* Cu(111) (clean surface), reaction [C4H11O3Si]H* + Hf(NMe2)4 → [C4H11O3Si]Hf(NMe2)3* + HNMe2 (Hf(NMe2)4 = tetrakis(dimethylamido)hafnium) at a full inhibitor layer of butyltrihydroxysilane (bound by Si(nBu)(OH)3 → SiC4H11O3* + ½ H2; 5.4 per nm²), 10 Pa gas pressure, 1.48 nm² cell: transition-state theory on optB88-vdW//r²SCAN+rVV10 (remark: not checked against measurements; from a constrained structure, not a true saddle; the reference layer relaxed to a lower form; with estimated vibrations) log10 of the rate constant of the reaction from the adsorbed state in s⁻¹ (250 °C) -34.3